Simulation summary

TiMgGa (space group P63/mmc) by r²SCAN -> volume 17.0 Å³/atom
ordered Ta$_{0.5}$Nb$_{0.5}$B$_2$ (space group P6/mmm), periodic 2/2 multilayer by BEEF-vdW -> density of states within about 0.4 eV of the Fermi level 0.357 states/eV per atom, shear modulus (Hill average) 202.3 GPa, Young's modulus (Hill average) 494.5 GPa, elastic constant C11 597.0 GPa, elastic constant C12 128.6 GPa, elastic constant C13 199.6 GPa
ordered ScTa$_{0.5}$Nb$_{0.5}$N$_2$ (space group R3m), periodic 1/1 multilayer by vdW-DF3-opt1 -> density of states within about 0.4 eV of the Fermi level 0.093 states/eV per atom
intermetallic SrCaPd$_2$Ga (space group P2), periodic 2/2 multilayer by PET-OMat-S (machine-learned potential) -> energy of formation -0.72 eV/atom
barium copper antimonide (BaCuSb) (space group P6$_3$/mmc) by r²SCAN -> elastic constant C44 30.57 GPa, Poisson's ratio (Hill average) 0.233, longitudinal speed of sound in a polycrystal 3.864 km/s, transverse speed of sound in a polycrystal 2.280 km/s, elastic Debye temperature 244.1 K
MnFeIr4Co2 (space group Pmmm), 1 + 1 superlattice by LDA -> net moment 0.51 μB/atom
L12 Al$_3$Ti by RPA@r2SCAN -> energy of formation -0.37 eV/atom; vs measured: Al3Ti (DO22, I4/mmm): formation enthalpy = -146.4 kJ/mol (298 K)
ordered PbSe$_{0.5}$S$_{0.5}$ (space group P4/nmm), periodic 2/2 multilayer by GGA-PBEsol -> shear modulus (Hill average) 31.13 GPa, Young's modulus (Hill average) 78.84 GPa, Poisson's ratio (Hill average) 0.266, longitudinal speed of sound in a polycrystal 3.484 km/s, transverse speed of sound in a polycrystal 1.967 km/s, elastic Debye temperature 216.8 K
intermetallic FeRuAl$_2$ (space group P4/mmm) by GGA-PBEsol -> density of states within about 0.4 eV of the Fermi level 0.869 states/eV per atom, spin polarisation near the Fermi level -56.35 %, largest spin moment on one atom 1.331 μB
strontium platinum boride (SrPt$_3$B) (space group P4mm) by r²SCAN -> lattice constant a 4.057 Å, lattice constant c 5.024 Å, density 13.73 g/cm³, mean distance to the nearest neighbour 2.310 Å, mean distance from B to its 5 nearest neighbours 2.200 Å
ordered Ba$_{0.5}$Sr$_{0.5}$Sb$_2$ (space group Pm), periodic 1/1 multilayer by PET-OMat-S (machine-learned potential) -> volume 34.6 Å³/atom
ordered ZnS$_{0.5}$Se$_{0.25}$Te$_{0.25}$ (space group I-4) by r²SCAN -> energy of formation -0.81 eV/atom
intermetallic Ca$_2$Pt$_2$Cd (space group Immm) by optB88-vdW -> density of states within about 0.4 eV of the Fermi level 0.394 states/eV per atom
Cs2AuCuTeSe (space group Cm), 1 + 1 superlattice by r2SCAN+D4 -> energy of formation -0.78 eV/atom
Sr2Cu2AlGaN2 (space group P21/m), 2 + 2 superlattice by HSE12s -> computed band gap 0.00 eV
WMoBC$_2$ (space group Pmm2), periodic 2/2 multilayer by r²SCAN -> mean distance from Mo to its 8 nearest neighbours 2.315 Å